Simulation summary

Within PBE, rock-salt ScSe is found to have an incompressibility of 82 GPa.

Within PBE, orthorhombic AgAu2 (Cmcm) (biaxial ε_∥ = -1%, (001) plane) is found to have a theoretical VBM–CBM gap of 0.00 eV.